{"compound": "Li₂NaRh₃S₆", "space_group": "#148", "method": "HSE12s", "effective mass of electrons [m_e]": 0.55}
{"compound": "cubic perovskite O₃SnSr", "method": "MACE-MPA-0+D3(BJ) (machine-learned potential)", "Hill-averaged shear modulus GH [GPa]": 89.09, "modulus of elasticity (Hill average) [GPa]": 222.5, "c11 [GPa]": 292.9, "c12 [GPa]": 75.21, "c44 [GPa]": 77.90, "ν (Hill average)": 0.249}